Calculated properties

near-interface Si DB (three Si back bonds) with extra Cl in Al2O3/Si(001), distance from interface 2 0.6 Å, within Si, underside (001) face adjoining Al2O3 / HSE06 (remark: one site in one model; the site was built around H, so may be tight; a lower structure may be missing; not checked against measurements) / energy change on passivation, with atoms exchanged with Cl2 molecules and the Fermi level at the centre of the silicon band gap (negative if energy is released): -2.73 eV / reaction energy for passivation by HCl with release of 1/2 H2 (EF at Si mid-gap, negative = exothermic): -1.75 eV